Within r2SCAN, As₃Ru (No. 204) (remark: the magnetic order is undecided) is found to have a magnetic moment of 0.04 μB/atom.

Within PBEsol, LaO₄Sr₃ (No. 221) (wavelength: 555, thickness: 200) is found to have a contrast of the reflectance between polarisations at 555 nm of 0 points.

Within Meep, on r2SCAN with the gap of HSE06, La₂S₂Se₂Sr (No. 43) is found to have a wire-grid extinction ratio at 248 nm of 55.9 dB and a wire-grid transmittance at 248 nm of 40 %.

Within r2SCAN+rVV10, Zn4In2Te5 (I41/amd) is found to have a magnetic moment of 0.00 μB/atom.

Within r2SCAN, NiTiO3 (R3c) is found to have a shear modulus of 81 GPa and a Young's modulus of 214 GPa.

Ta3Os (Pm-3n) (spin-orbit: if heavy) was studied in the Boltzmann equation for a metal (on r2SCAN's electron-phonon coupling, with PBEsol's spin-orbit correction), where its phonon-limited resistivity at 300 K in r2SCAN, with any correction for spin-orbit coupling equals 25.77 μΩ cm, its phonon-limited resistivity at 300 K along the best direction in r2SCAN, with any correction for spin-orbit coupling equals 25.77 μΩ cm, its ratio of the highest to the lowest resistivity by direction in r2SCAN, with any correction for spin-orbit coupling equals 1.00, its mean free path of electrons at 300 K in r2SCAN, with any correction for spin-orbit coupling equals 5.0 nm, its Drude lifetime of the electrons at 300 K in r2SCAN, with any correction for spin-orbit coupling equals 9.9 fs and its resistivity at 300 K of a square wire 8 nm wide in r2SCAN, with any correction for spin-orbit coupling equals 35.5 μΩ cm.

HfO₄Sn₂ (No. 135) (temperature: 900, bands: hse06, carriers: holes, doping: 19) was studied in strained cells' stresses (r2SCAN), where its longitudinal modulus, as AMSET was given it equals 93 GPa.

Ba₄Bi₃Ga₂P₃ (No. 40) was studied in r2SCAN+rVV10, where its formation energy equals -0.86 eV/atom.

Ba₅C₂₄F₈ (No. 147) was studied in r2SCAN, where its width of the hyperbolic range of photon energy equals 0.79 eV, its chroma C* equals 6, its lightness L* equals 38, its redness a* equals 5, its yellowness b* equals -2 and its least plasma energy over polarisations equals 0.02 eV.

Within r2SCAN+rVV10, LiVO3 (R-3) is found to have a bulk modulus of 106 GPa.

Al₃Mn₄Si₅ (No. 3) was studied in r2SCAN, where its volume equals 12.2 Å³/atom.

Co₄Ge₅Li₄NiTa₄ (No. 82) was studied in r2SCAN, where its density equals 9.64 g/cm³, its energy above competing phases equals 51 meV/atom and its cohesive energy equals 4.88 eV/atom.

Within HSE06, CaScHf4Pt4Cu2Sn5Sb (P3m1) is found to have a calculated band gap of 0.28 eV.

AsCd₂Li₃Si (No. 115) was studied in r2SCAN, where its density equals 4.55 g/cm³, its energy above competing phases equals 106 meV/atom and its cohesive energy equals 2.42 eV/atom.

Sr2RhVO6 (I4/m) was studied in r2SCAN+U (remark: without LO-TO splitting), where its highest zone-center phonon equals 777 cm-1.

Al₈CoY₂ (No. 123) was studied in r2SCAN, where its density equals 3.85 g/cm³, its energy above competing phases equals 21 meV/atom, its cohesive energy equals 4.24 eV/atom and its states at Fermi level equals 0.29 per eV per atom.